compound & space group & case & theory & total magnetization of the cell [Bohr magnetons] & maximum atom-resolved spin moment [Bohr magnetons] \\
\hline
hexagonal Y3CoAlS7 & P6_3 & neutral aluminum-on-yttrium antisite, calculated in a cell of 24 atoms & vdW-DF-cx+U & 4 & 2.288 \\